Computed values

r2SCAN+rVV10 run on CaSn(BO3)2 (space group R-3), (10-14) surface finished: electron affinity by the slab's functional = 2.69 eV, ionisation energy by the slab's functional = 7.45 eV
r2SCAN+rVV10 run on orthorhombic Tl₂PdCl₃F (space group Amm2), (120) surface plane finished: electron affinity by the slab's functional = 4.90 eV, ionisation energy by the slab's functional = 5.94 eV
r2SCAN run on hexagonal Sc₂O₂Se (space group P6₃/mmc), (10-10) surface plane finished: electron affinity by the slab's functional = 3.89 eV, ionisation energy by the slab's functional = 5.38 eV
r2SCAN run on tetragonal Th₂N₂Te (space group I4/mmm), (001) surface plane finished: electron affinity by the slab's functional = 3.92 eV, ionisation energy by the slab's functional = 5.97 eV